{"formula": "TiWAl", "sg": "Fmm2", "xc": "HISS", "volume [Å³/atom]": 16}